DFT results

- AgZnSe2 in P-4m2: r2SCAN energy of formation -0.38 eV/atom
- Sc4HfN5 in I4/m: r2SCAN energy of formation -2.20 eV/atom
- Lu3Al5O12 in Ia-3d: r2SCAN energy of formation -3.56 eV/atom
- ordered Ga0.5Al0.5N in R3m, no. 160: r2SCAN energy of formation -1.12 eV/atom
- BeMg4Si10O25 in Ccc2, no. 37: r2SCAN energy of formation -3.00 eV/atom
- PtNi2GeO6 in R3, no. 146: r2SCAN+U energy of formation -1.24 eV/atom
- Cu2SiTe2Se in Cmc21, no. 36: r2SCAN energy of formation -0.16 eV/atom
- Re6ZnCu3AsTe3S7 in R3c, no. 161: r2SCAN energy of formation -0.36 eV/atom
- AcSb2S in Cmcm: r2SCAN+D4 energy of formation -1.22 eV/atom
- Pd2LiP in Fm-3m, no. 225: r2SCAN energy of formation -0.51 eV/atom
- Ti2BiKO6 in R3, no. 146: r2SCAN energy of formation -2.64 eV/atom
- Sn3GeS4 in R3: HSEsol energy of formation -0.40 eV/atom
- KSbSe2 in C2/c, no. 15: r2SCAN energy of formation -0.83 eV/atom
- TlSc2C in P63/mmc, no. 194: r2SCAN energy of formation -0.58 eV/atom
- Ag2Te17 in C2, no. 5: r2SCAN+rVV10 energy of formation 0.00 eV/atom
- Na8SrCaC6N12 in Pm-3m, no. 221: r2SCAN energy of formation -0.70 eV/atom
- Nb6SnBaRb6O21 in R3, no. 146: r2SCAN energy of formation -2.67 eV/atom
- La2CrO6 in C2/c: r2SCAN+U energy of formation -3.02 eV/atom
- NdAsSe in Pnma, no. 62: r2SCAN+rVV10 energy of formation -1.72 eV/atom
- Be2N3H3B2F4 in R3, no. 146: r2SCAN+rVV10 energy of formation -2.02 eV/atom
- Zr6RuOs2 in I4/mmm: revTPSS energy of formation -0.35 eV/atom
- Al2CuAsSe2 in I-4m2, no. 119: r2SCAN energy of formation -0.70 eV/atom
- ordered Mg0.5Zn0.5Te in P-4m2, no. 115: r2SCAN+rVV10 energy of formation -0.76 eV/atom
- Ga2AuCuTe4 in Pc, no. 7: r2SCAN energy of formation -0.30 eV/atom